HfTi3Si4 (space group No. 6), As_Si (site 7 of 8), 6.25% As | DFT-PBEsol | density of states within about 0.4 eV of the Fermi level: 0.389 states/eV per atom
LiBiSeTe (100) (space group No. 31), 8.9 Å film | DFT-PBEsol | electron affinity: 4.26 eV
hexagonal H4NF, O_N, 12.5% O | DFT-r2SCAN | lattice constant a: 4.435 Å | mean distance from the doped site to its 4 nearest neighbours: 1.169 Å | change in volume per atom: 1.221 %
clausthalite (lead(II) selenide), (001) face, 15.5 Å film | DFT-r2SCAN (remark: doubtful: it includes the strain energy of another functional's geometry) | surface energy: 0.24 J/m²
MgZn3S4 (space group No. 25), P_S (next to 2 Mg and 2 Zn), under +3% of biaxial strain in the (001) plane, 25% P | DFT-HSE06 | calculated gap between filled and empty levels: 0.000 eV
Ta2CN (space group Pmma), O substituting for N, 1 in 8 | DFT-r2SCAN | density of states within about 0.4 eV of the Fermi level: 0.396 states/eV per atom
HfZrBr4Cl4 (space group P2) | PBE+D3(BJ) | energy of mixing from HfZrCl8 and HfZrBr8 in the P2 structure: 0.296 meV/atom
Li6CdCl8 (space group No. 225) | PBEsol+D3(BJ) | volume: 17.2 Å³ per atom
TiZrTe4 (space group No. 10), 2D sheet, 1 layer | revPBE | calculated band gap: 0.00 eV
Sn2Ge3Se2S3 (space group No. 8) | DFT-PBEsol | density: 5.219 g/cm³ | mean distance to the nearest neighbour: 2.528 Å | lattice constant a: 19.87 Å | lattice constant b: 3.905 Å | lattice constant c: 5.825 Å | β of the conventional cell: 92.64 °
ZrSn3Se8 (space group No. 164) | PET-MAD-S 1.6+D3(BJ) (machine-learned potential) | elastic constant C44: 10.24 GPa | Poisson's ratio (Hill average): 0.269
Tl2InGaSe4 (space group No. 121) | DFT-PBEsol | volume: 26.3 Å³ per atom
GeSiO4 (space group No. 47), V_Si^{0} (site 1 of 2), 36-atom cell | DFT-PBEsol | mean outward shift of the defect site's first shell of neighbours: 0.142 Å | largest shift of a host atom: 0.203 Å
ZrCoNiSi2 (space group No. 119), Ta_Zr, 1 in 5 | PET-OMat-S (machine-learned potential) | substitution energy: 1.55 eV
Si2GeN4 (space group No. 1) | DFT (LDA) | volume: 10.9 Å³ per atom
MgSiO3 (space group C2/m), (100) surface, 6.3 Å film | PBE+D4 | electron affinity: 2.91 eV